Simulation summary

We ran LC-ωPBE on CsRbPdH2 (space group Cmcm, orthorhombic) (remark: doubtful: it includes the strain energy of another functional's geometry) and found that its ΔE_mix vs. I4/mmm Cs2PdH2 and I4/mmm Rb2PdH2 is 5.223 meV/atom. We ran LDA on CsRb3Pd2H4 (space group Amm2, orthorhombic) and found that its ΔE_mix vs. I4/mmm Cs2PdH2 and I4/mmm Rb2PdH2 is 5.601 meV/atom.